DFT results

| Compound | Space group | System | Method | Remark | Result |
|---|---|---|---|---|---|
| ordered PbSnS1.5Se0.5 | R-3m | (10-10) facet, 3.6 Å thick film | DFT-PBEsol | - | ionization energy 4.41 eV |
| TaPd3 | Pmmn | (001) facet, 14.5 Å thick film | DFT-r2SCAN | - | DOS within ~0.2 eV of E_F 0.499 states/eV per atom |
| CaPdCuGa2 | I-4m2 | (100) facet, 6.4 Å thick film | r2SCAN+SOC | - | surface energy per unit area 1.09 J/m^2 |
| Pt3TiTeSe7 | Cm | two-dimensional (2D) nanosheet, 1 monolayer | HSE06+D3(BJ) | doubtful | EA 4.82 eV |